Calculated properties

Formula	Symmetry	Theory	Result
Zn₄BAsO₄	I-4	r²SCAN	binding energy of the indirect exciton with the ions' screening 0.0065 eV; binding energy of the lowest exciton with the ions' screening 0.0065 eV; radius of the lowest exciton with the ions' screening 53.6 Å; share by which the ions weaken the lowest exciton's binding 86 %; phonon energy under which nine tenths of the ions' screening lies 108 meV
UO₃ (uranyl oxide)	P6₃/mmc	r2SCAN+D4	binding energy of the indirect exciton with the ions' screening 0.0288 eV; binding energy of the lowest exciton with the ions' screening 0.0288 eV; radius of the lowest exciton with the ions' screening 5.6 Å; share by which the ions weaken the lowest exciton's binding 86 %; phonon energy under which nine tenths of the ions' screening lies 96 meV
LiCa₂C₃H	P4/mbm	Pollmann-Büttner model on r2SCAN, with the ions' screening, across the indirect gap	binding energy of the indirect exciton with the ions' screening 0.0086 eV
CsNaTe	P4/nmm	r2SCAN+rVV10	binding energy of the indirect exciton with the ions' screening 0.1054 eV; binding energy of the lowest exciton with the ions' screening 0.1054 eV; radius of the lowest exciton with the ions' screening 11.4 Å; phonon energy under which nine tenths of the ions' screening lies 23 meV; share by which the ions weaken the lowest exciton's binding 37 %
NaHgSbSe₃	P2₁3	r2SCAN+rVV10	binding energy of the indirect exciton with the ions' screening 0.1069 eV; binding energy of the lowest exciton with the ions' screening 0.1069 eV; radius of the lowest exciton with the ions' screening 8.5 Å; phonon energy under which nine tenths of the ions' screening lies 28 meV; share by which the ions weaken the lowest exciton's binding 32 %; ratio of the direct exciton's binding energy to the energy of the highest polar phonons 3.99